AgAu5Cu10 in Immm
functional: PET-MAD-S 1.6 (machine-learned potential)
polycrystalline transverse sound velocity: 1.827 km/s
Debye characteristic temperature from elastic data: 254.5 K

NiRhCo8Pt in Cm
functional: MACE-MPA-0 (machine-learned potential)
polycrystalline transverse sound velocity: 3.226 km/s
Debye characteristic temperature from elastic data: 469.6 K

Ti6Fe2CoIr3 in I4mm
functional: PET-OMat-S (machine-learned potential)
polycrystalline transverse sound velocity: 2.140 km/s
Debye characteristic temperature from elastic data: 297.2 K

Ag2Rh2Pt5 in Imm2
functional: r2SCAN
polycrystalline transverse sound velocity: 2.054 km/s
Debye characteristic temperature from elastic data: 277.0 K

WHfTiS6 in P312
functional: PET-OMat-S (machine-learned potential)
polycrystalline transverse sound velocity: 3.115 km/s
Debye characteristic temperature from elastic data: 383.2 K

BaSr3Ir4 in Pm
functional: PET-OMat-S (machine-learned potential)
polycrystalline transverse sound velocity: 1.562 km/s
Debye characteristic temperature from elastic data: 169.4 K

Co4Ni2Pt3Cu in Cm
functional: EAM (force field)
polycrystalline transverse sound velocity: 1.971 km/s
Debye characteristic temperature from elastic data: 289.9 K

La3Cu4Al2In2 in Fmm2
functional: PET-OMat-S (machine-learned potential)
polycrystalline transverse sound velocity: 1.925 km/s
Debye characteristic temperature from elastic data: 229.5 K

La6Ni4N6SbP3 in Amm2
functional: PET-OMat-S (machine-learned potential)
polycrystalline transverse sound velocity: 3.039 km/s
Debye characteristic temperature from elastic data: 397.4 K

GdLuTi4Ir4 in Cmmm
functional: SevenNet-0 (machine-learned potential)
remark: doubtful: it relaxed to a cell whose proportions differ from the given one's by over 8%
polycrystalline transverse sound velocity: 1.698 km/s
Debye characteristic temperature from elastic data: 214.4 K

Co8PdPtNi4 in Pm
functional: PET-OMat-S (machine-learned potential)
polycrystalline transverse sound velocity: 3.068 km/s
Debye characteristic temperature from elastic data: 448.0 K

FeRuRh8Ni2 in Cm
functional: MACE-MPA-0 (machine-learned potential)
polycrystalline transverse sound velocity: 3.114 km/s
Debye characteristic temperature from elastic data: 435.3 K

CaYLuO4 in Cmc21
functional: MACE-MPA-0 (machine-learned potential)
polycrystalline transverse sound velocity: 2.775 km/s
Debye characteristic temperature from elastic data: 384.7 K

Ta2Pt2SiGe in Pm
functional: HSE06
polycrystalline transverse sound velocity: 2.446 km/s
Debye characteristic temperature from elastic data: 325.5 K

MgCr5Te6Se2 in R3m
functional: SevenNet-0 (machine-learned potential)
polycrystalline transverse sound velocity: 1.607 km/s
Debye characteristic temperature from elastic data: 182.3 K

PtPdNi2Si2Ge2 in Pm
functional: MACE-MPA-0 (machine-learned potential)
polycrystalline transverse sound velocity: 2.524 km/s
Debye characteristic temperature from elastic data: 346.3 K

NbW5Ga2 in P-4m2
functional: SevenNet-l3i5 (machine-learned potential)
polycrystalline transverse sound velocity: 2.168 km/s
Debye characteristic temperature from elastic data: 288.2 K

MgCdHf2Ti2O10 in Cm
functional: MACE-MPA-0 (machine-learned potential)
polycrystalline transverse sound velocity: 3.093 km/s
Debye characteristic temperature from elastic data: 436.0 K

Fe4Co6AlGa in C2/m
functional: MACE-MPA-0 (machine-learned potential)
polycrystalline transverse sound velocity: 3.490 km/s
Debye characteristic temperature from elastic data: 509.9 K

Ti3VMoC5 in Cm
functional: r2SCAN
polycrystalline transverse sound velocity: 6.026 km/s
Debye characteristic temperature from elastic data: 923.9 K

AlNb2W5 in Pm
functional: PBEsol
polycrystalline transverse sound velocity: 2.579 km/s
Debye characteristic temperature from elastic data: 341.7 K

Fe9Al2Ga in P-3m1
functional: SevenNet-l3i5 (machine-learned potential)
polycrystalline transverse sound velocity: 2.956 km/s
Debye characteristic temperature from elastic data: 430.5 K

Ba3SrCu2Si4O14 in Cm
functional: r2SCAN
polycrystalline transverse sound velocity: 3.129 km/s
Debye characteristic temperature from elastic data: 422.7 K

Ti6Mo2AlCo3 in Cmmm
functional: EAM (force field)
polycrystalline transverse sound velocity: 2.488 km/s
Debye characteristic temperature from elastic data: 333.4 K

PdPtAg7 in P-6
functional: EAM (force field)
polycrystalline transverse sound velocity: 1.675 km/s
Debye characteristic temperature from elastic data: 220.3 K

Cu4In2SnBi in Pmm2
functional: MACE-MPA-0 (machine-learned potential)
polycrystalline transverse sound velocity: 1.506 km/s
Debye characteristic temperature from elastic data: 186.5 K

YCuO3 in Pbcm
functional: PBEsol
polycrystalline transverse sound velocity: 3.409 km/s
Debye characteristic temperature from elastic data: 496.6 K

Hf2SnSiO8 in Imm2
functional: SevenNet-l3i5 (machine-learned potential)
polycrystalline transverse sound velocity: 3.497 km/s
Debye characteristic temperature from elastic data: 515.5 K

Li2RaGeTe2Se2 in Fmm2
functional: PET-MAD-S 1.6 (machine-learned potential)
polycrystalline transverse sound velocity: 1.465 km/s
Debye characteristic temperature from elastic data: 156.5 K

K2Sn4Se5S3 in P1
functional: PET-MAD-S 1.6 (machine-learned potential)
polycrystalline transverse sound velocity: 1.475 km/s
Debye characteristic temperature from elastic data: 154.3 K

Sc6GeTe2S3 in C2
functional: r2SCAN
polycrystalline transverse sound velocity: 3.260 km/s
Debye characteristic temperature from elastic data: 391.0 K

IrRu3O8 in Immm
functional: r2SCAN
polycrystalline transverse sound velocity: 3.614 km/s
Debye characteristic temperature from elastic data: 552.3 K